DFT results

When As2Te2S in R3m is calculated with PBE+D3(BJ), the calculated lowest direct band-gap energy E<sub>dir</sub> is 0.289 eV. When GaLuO<sub>3</sub> in R3c is calculated with HSEsol, the calculated lowest direct band-gap energy E<sub>dir</sub> is 5.268 eV. When Cd2ZnS3 in C2 is calculated with HSE06@PBE, the calculated lowest direct band-gap energy E<sub>dir</sub> is 2.367 eV. When CsGaO<sub>2</sub> in Fd-3m (at a pressure of 10 GPa) is calculated with HSE06@PBE, the calculated lowest direct band-gap energy E<sub>dir</sub> is 5.623 eV.